DFT results

When orthorhombic Zn2VHf (Imm2, orthorhombic) is calculated with r2SCAN meta-GGA, the total magnetic moment per atom is 0.00 μB/atom.